DFT results

Calculations on HF₂⁻ cleavage of the Si–H bond of SiH(NH₂)₂–H in water, a hydrogen-rich nitride or polysilazane cluster model (explicit solvation by 3 further H2O, 1 mol dm⁻³ etchant, by an associative mechanism) with LC-ωPBE-D3(BJ)/SMD//B3LYP-D4 (remark: this method missed its lab check; probably overstates the barrier, as another protonated group would leave first) yield a Gibbs energy barrier at 25 °C (largest rise from the reactants or any minimum reached first) of 90.4 kJ/mol and a log10 of the Eyring rate per bond in s⁻¹ (25 °C, 1 mol/L of etchant) of -3.0.
Calculations on Ge–N bond cleavage in GeF₃-NHGe(OH)₃ (a cluster model of an oxidized germanium nitride surface) by HF₂⁻ in aqueous solution (3 added explicit waters, c(etchant) = 1 mol/L, associative path instead of the lowest path located) with PBE0-D3(BJ)/SMD//B3LYP-D4 (remark: this method missed its lab check; rough, as a constrained structure stands in for a saddle) yield a Gibbs energy barrier at 25 °C (largest rise from the reactants or any minimum reached first) of 48.1 kJ/mol.
With ωB97M-V/SMD//B3LYP-D4, we obtain for the aqueous-phase oxidation of the germanium–silicon bond in GeH₃-SiH₃ (a model cluster for SiGe) using H₂O₂ as the oxidant along with HF (explicit solvation +3 H2O, 1 M etchant, components pre-bound, alternative to the lowest path located, one-step oxidation) (remark: this method missed its lab check; ωB97M-V's barriers for Ge and SiGe are far above those from measured etch rates) a Gibbs energy barrier at 25 °C (largest rise from the reactants or any minimum reached first) of 131.0 kJ/mol.
Calculations on the wet-chemical step in which aqueous OH⁻ breaks the Si-Br bond on post-halogen-etch silicon (modeled as the cluster Si(SiH₃)₃-Br) (4 added explicit waters, c(etchant) = 1 mol/L, associative path instead of the lowest path located) with ωB97M-V/SMD//B3LYP-D4 (remark: this method missed its lab check; rough, as a constrained structure stands in for a saddle) yield a Gibbs energy barrier at 25 °C (largest rise from the reactants or any minimum reached first) of 31.5 kJ/mol.
Calculations on the cleavage of the Si–O bond by H₃PO₄ in water for the Si(OSiH₃)(OH)₂-OSiH₃ cluster model of SiO₂ (1 further explicit water, etchant at 1 mol/L, a second alternative to the lowest path found, associative path) with ωB97M-V/SMD//B3LYP-D4 (remark: this method missed its lab check; a structure keeps a stray imaginary mode) yield a Gibbs energy barrier at 25 °C (largest rise from the reactants or any minimum reached first) of 85.3 kJ/mol.
With r2SCAN-D4/SMD//B3LYP-D4, we obtain for the aqueous cleavage of the Ga-O bond of Ga(OH)2(H2O)-OSn(OH)3 (a cluster model of an oxide of In, Ga, Zn or Sn, such as IGZO or ITO) by acid hydrolysis with H3O⁺ (extra explicit H2O: 3, etchant: 1 mol/L, reaction type: hydrolysis) (remark: this method missed its lab check; a structure keeps a stray imaginary mode; the metal has fewer neighbors than in many solids, so may react far more easily than its film; the metal may hold too few waters; ωB97M-V's barriers on metals are below measured ones; forms with a further bridge, which can be much lower, were left out) a Gibbs energy barrier at 25 °C (largest rise from the reactants or any minimum reached first) of 45.0 kJ/mol and a log10 of the Eyring rate per bond in s⁻¹ (25 °C, 1 mol/L of etchant) of 4.9.
With ωB97M-V/C-PCM//B3LYP-D4, we obtain for aqueous Si-Si bond cleavage of SiF₂-Si by F⁻ plus NH₄⁺, ten-atom silicon cage capped with H, edge site, as on the (100) face (cluster model) (3 extra explicit H2O, [preassociated etchant] = 1 M, associative alternative to the lowest-energy path found) (remark: this method missed its lab check; rough, as a constrained structure stands in for a saddle) a Gibbs energy barrier at 25 °C (largest rise from the reactants or any minimum reached first) of 52.9 kJ/mol.
With PBE0-D3(BJ)/SMD//B3LYP-D4, we obtain for the aqueous oxidation of the Si-Si bond of SiF3-SiH2PH2 (a cluster model of phosphorus-doped silicon) by HO2⁻ (extra explicit H2O: 3, etchant: 1 mol/L, reaction type: multistep oxidation) (remark: this method missed its lab check) a Gibbs energy barrier at 25 °C (largest rise from the reactants or any minimum reached first) of 22.2 kJ/mol and a log10 of the Eyring rate per bond in s⁻¹ (25 °C, 1 mol/L of etchant) of 8.9.
Calculations on the Si-Si bond of SiHF-Si on an edge of an H-terminated ten-atom silicon cluster (a (100) surface model), oxidized by H₂O₂ in the presence of HCl in water (one-step oxidation mechanism, with 3 additional explicit waters, etchant as a preformed complex at 1 M) with LC-ωPBE-D3(BJ)/SMD//B3LYP-D4 (remark: this method missed its lab check) yield a Gibbs energy barrier at 25 °C (largest rise from the reactants or any minimum reached first) of 102.1 kJ/mol and a log10 of the Eyring rate per bond in s⁻¹ (25 °C, 1 mol/L of preassociated etchant) of -5.1.
Calculations on F⁻-induced Si–O bond scission in the SiO₂ model cluster Si(OSiH₃)(OH)₂-OSiH₃ in water (explicit solvation by 2 further H2O, 1 mol dm⁻³ etchant, by an associative mechanism) with r2SCAN-D4/SMD//B3LYP-D4 (remark: this method missed its lab check) yield a Gibbs energy barrier at 25 °C (largest rise from the reactants or any minimum reached first) of 44.2 kJ/mol and a log10 of the Eyring rate per bond in s⁻¹ (25 °C, 1 mol/L of etchant) of 5.1.
With LC-ωPBE-D3(BJ)/SMD//B3LYP-D4, we obtain for Si–Si bond cleavage by water in the Si cluster model Si(OH)₃-SiF₃ in the aqueous phase (neat H₂O, associative path, 3 added explicit H₂O) (remark: this method missed its lab check) a Gibbs energy barrier at 25 °C (largest rise from the reactants or any minimum reached first) of 65.6 kJ/mol and a log10 of the Eyring rate per bond in s⁻¹ (25 °C, in pure water) of 1.3.
Calculations on Si–Si bond rupture in aqueous medium with HF as the etching species (silicon represented by the cluster Si(OH)₃–Si(SiH₃)₃) (explicit solvation by 3 further H2O, 1 mol dm⁻³ etchant, by an associative mechanism) with LC-ωPBE-D3(BJ)/SMD//B3LYP-D4 (remark: this method missed its lab check) yield a Gibbs energy barrier at 25 °C (largest rise from the reactants or any minimum reached first) of 70.6 kJ/mol and a log10 of the Eyring rate per bond in s⁻¹ (25 °C, 1 mol/L of etchant) of 0.4.